Computed values

r²SCAN gives In4SiO8 (No. 12) (P = 12 GPa) (remark: doubtful) a directional harmonic mean hole mass ⟨1/mh*⟩⁻¹ of 3.675 mₑ.

MACE-MPA-0 (machine-learned potential) gives SbGa3N2P2 (P3m1) a bulk modulus of 73 GPa.

r²SCAN predicts that GeHf6C6Sn (No. 160) has a DOS within ~0.4 eV of EF of 0.194 states/eV per atom.

In the lab, NbO2 (tetragonal, I41/a) shows a bulk modulus of 235.8 GPa (298 K, adiabatic, Hill average from single-crystal constants, ultrasonic pulse). MACE-MPA-0 (machine-learned potential) predicts that NbO2 (No. 225) has a bulk modulus of 276 GPa.